Simulation summary

| compound | symmetry | case | functional | remark | result |
|---|---|---|---|---|---|
| OsAl | Pm-3m | Zr migration by the vacancy mechanism, on Al's site, paired with a vacancy of Al, rich limits set by the pure elements or spontaneous vacancies, ignoring other compounds | PBEsol on r2SCAN geometries | the same calculation in r2SCAN missed its lab check; an upper bound; diffusion in real samples may be far faster | activation energy of diffusion with equilibrium vacancies (Os-rich) 6.10 eV; activation energy of diffusion with equilibrium vacancies (Al-rich) 6.81 eV |
| IrSi | Pnma | Re migration by the vacancy mechanism, on Ir's site, paired with a vacancy of Ir, axes b < a < c, rich limits set by the pure elements or spontaneous vacancies, ignoring other compounds | optB86b-vdW on r2SCAN geometries | the same calculation in r2SCAN missed its lab check; diffusion in real samples may be far faster | activation energy of diffusion with equilibrium vacancies (Ir-rich) 4.31 eV; activation energy of diffusion with equilibrium vacancies (Si-rich) 3.01 eV |
| TaN | P-62m, #189 | vacancy-assisted Ca migration, substitutional on the Ta site, paired with a Ta vacancy, chemical potentials limited by the elemental phases or spontaneous vacancy formation, competing compounds neglected | PBEsol on r2SCAN geometries | the same calculation in r2SCAN missed its lab check; may not be converged with the cell's size; diffusion in real samples may be far faster | activation energy of diffusion with equilibrium vacancies (Ta-rich) 7.26 eV; activation energy of diffusion with equilibrium vacancies (N-rich) 4.57 eV |
| Ti2CN | I41/amd, #141 | vacancy-assisted Mg migration, ordered alloy, substitutional on the Ti site, paired with a Ti vacancy | RPBE on r2SCAN geometries | the same calculation in r2SCAN missed its lab check; diffusion in real samples may be far faster | activation energy of diffusion with equilibrium vacancies (against bulk Ti) 9.33 eV |